Simulation summary

gas-phase reaction Al(CH3)3 + Si(OH)3(Si(OH)3) → Al(Si(OH)3)(CH3)2 + Si(OH)3(CH3), second reactant: a molecular model of an oxygen vacancy, which is an Si-Si bond; surface modeled: silica | r²SCAN-D4//ωB97X-D3(BJ) (remark: not checked against measurements; another of the model's groups binds in the highest saddle, which may lie too low) | ΔHTS (298 K, singlet, step 1 of 2, vs. separated reactants) 19.1 kJ mol⁻¹
gas-phase protolysis Pt(MeCp)(CH3)3 + HCl → Pt(MeCp)(CH3)2Cl + CH4 | PBE0-D3(BJ)//ωB97X-D3(BJ) (remark: the same calculation in ωB97M-V missed its lab check on activation energies) | ΔHTS (298 K, singlet, step 1 of 2, vs. separated reactants) 95.1 kJ mol⁻¹